First-principles data

HSE06 predicts that Hg<sub>2</sub>Cd<sub>4</sub>SeTe<sub>5</sub> in P3m1, No. 156 has a volume of 34.3 Å³ per atom.
r²SCAN predicts that InGa<sub>3</sub>P<sub>4</sub> in P3m1, No. 156 (-2.4% biaxial strain in the (10-10) plane) has an energy relative to the unstrained cell of 14.31 meV/atom and a mean in-plane stress, positive in tension of -4.548 GPa.
r²SCAN gives AuSnSb<sub>2</sub> in Cmmm, No. 65 a volume of 25.8 Å³ per atom.
AM05 predicts that TiW<sub>2</sub> in P-3m1, No. 164 has a volume of 15.4 Å³ per atom.
r²SCAN gives Ga<sub>4</sub>PAs<sub>2</sub>Bi in Amm2, No. 38 (remark: without LO-TO splitting) a highest zone-center phonon of 326 cm⁻¹.
OFR2 predicts that hexagonal WC in P-6m2 has a density of states within about 0.2 eV of the Fermi level of 0.144 states/eV per atom.
AM05 predicts that SrPdP in P-6m2, No. 187 has a volume of 21.6 Å³ per atom.
PBEsol gives Sn<sub>2</sub>Bi<sub>2</sub>Te<sub>2</sub>S<sub>3</sub> in Cm, No. 8 (remark: doubtful: the cell and its end members may not have kept one structure) an energy of mixing from Sn2Bi2Te5 and Sn2Bi2S5 in the Cm structure of 38.03 meV/atom.